Calculated properties

Al$_3$Zr intermetallic (Pm-3m), 0.2 at.% excess Al; PBEsol + dilute-defect thermodynamics (remark: the same calculation in r2SCAN missed its lab check on diffusion in compounds); apparent activation energy for diffusion by the Al vacancy mechanism at 300 °C, including vacancy formation and migration 1.90 eV; apparent activation energy for diffusion by the Zr vacancy mechanism at 300 °C, including vacancy formation and migration 3.40 eV; effective activation energy for diffusion via the Al antisite-vacancy pair at 300 °C (formation + migration) 3.98 eV; effective activation energy for diffusion via the Zr antisite-vacancy pair at 300 °C (formation + migration) 3.83 eV; effective activation energy for diffusion via the Al interstitial at 300 °C (formation + migration) 3.33 eV; effective activation energy for diffusion via the Zr interstitial at 300 °C (formation + migration) 6.19 eV
Al$_8$Mo$_3$ intermetallic (C2/m), 0.2 at.% excess Mo, cell with β = 101°; r²SCAN + dilute-defect thermodynamics (remark: this method missed its lab check on diffusion in compounds); apparent activation energy for a-axis diffusion by the Al vacancy mechanism at 300 °C, vacancy formation plus migration 2.76 eV; effective activation energy for Al interstitial-mediated diffusion along the a axis at 300 °C (formation + migration) 5.83 eV
Al3V (I4/mmm), 0.2 at.% excess V, D022 structure; PBEsol + dilute-defect thermodynamics (remark: the same calculation in r2SCAN missed its lab check on diffusion in compounds); Q$_{eff}$ for basal-plane diffusion via Al vacancies at 300 °C, E$_f$ + E$_m$ 2.17 eV; Q$_{eff}$ for basal-plane diffusion via V vacancies at 300 °C, E$_f$ + E$_m$ 5.92 eV; Arrhenius activation energy of D$_{⊥c}$ for the V antisite-vacancy pair at 300 °C, including defect formation and migration 2.30 eV; effective activation energy for Al interstitial-mediated diffusion in the basal plane at 300 °C (formation + migration) 6.08 eV
CuAl intermetallic (C2/m), 0.2 at.% excess Al, cell with β = 125°; RPBE + dilute-defect thermodynamics (remark: the same calculation in r2SCAN missed its lab check on diffusion in compounds); effective activation energy for diffusion via Al vacancies along the b axis at 300 °C (formation + migration) 1.71 eV; effective activation energy for diffusion via Cu vacancies along the b axis at 300 °C (formation + migration) 1.23 eV; E$_a$^eff (Al_i, b axis, 300 °C), formation + migration 1.29 eV; E$_a$^eff (Cu_i, b axis, 300 °C), formation + migration 1.85 eV
Pt$_2$Al$_3$ intermetallic (P-3m1), 0.2 at.% excess Pt; RPBE + dilute-defect thermodynamics (remark: the same calculation in r2SCAN missed its lab check on diffusion in compounds); effective activation energy of Al vacancy diffusion along the c axis at 300 °C (formation + migration) 1.68 eV; c-axis effective activation energy for diffusion mediated by Al interstitials at 300 °C, E$_f$ + E$_m$ 2.82 eV
Pd2Al3 (P-3m1), 0.2 at.% excess Al; RPBE + dilute-defect thermodynamics (remark: the same calculation in r2SCAN missed its lab check on diffusion in compounds); Q$_{eff}$ for basal-plane diffusion via Al vacancies at 300 °C, E$_f$ + E$_m$ 2.87 eV; Q$_{eff}$ for basal-plane diffusion via Pd vacancies at 300 °C, E$_f$ + E$_m$ 2.40 eV; effective activation energy for Al interstitial-mediated diffusion in the basal plane at 300 °C (formation + migration) 1.10 eV; effective activation energy for Pd interstitial-mediated diffusion in the basal plane at 300 °C (formation + migration) 2.66 eV
NiAl (Pm-3m), 0.2 at.% excess Ni; PBEsol + dilute-defect thermodynamics (remark: the same calculation in r2SCAN missed its lab check on diffusion in compounds); apparent activation energy for diffusion by the Al vacancy mechanism at 300 °C, including vacancy formation and migration 2.89 eV; apparent activation energy for diffusion by the Ni vacancy mechanism at 300 °C, including vacancy formation and migration 3.67 eV; effective activation energy for diffusion via the Al antisite-vacancy pair at 300 °C (formation + migration) 6.00 eV; effective activation energy for diffusion via the Ni antisite-vacancy pair at 300 °C (formation + migration) 2.85 eV; effective activation energy for diffusion via the Ni interstitial at 300 °C (formation + migration) 3.76 eV
Al$_3$Ni intermetallic (Pnma), 0.2 at.% excess Ni; RPBE + dilute-defect thermodynamics (remark: the same calculation in r2SCAN missed its lab check on diffusion in compounds); effective activation energy for diffusion via Al vacancies along the b axis at 300 °C (formation + migration) 1.62 eV; effective activation energy for diffusion via Ni vacancies along the b axis at 300 °C (formation + migration) 3.76 eV; E$_a$^eff (Al_i, b axis, 300 °C), formation + migration 2.52 eV; E$_a$^eff (Ni_i, b axis, 300 °C), formation + migration 1.10 eV